First-principles data

A neutral Mn-site vacancy (V_Mn) in post-perovskite GeMnO3 (supercell size: 30 atoms, reference: pure elements) was studied in GGA-PBEsol (remark: not the ground state; doubtful: two programs disagree under PBEsol), where its ΔE_f equals 1.33 eV.
Within MACE-MPA-0 (machine-learned potential), orthorhombic AlAs5Ga4(100) (Imm2) (film 6.0 angstroms in thickness) is found to have a surface energy per unit area of 0.60 J m⁻².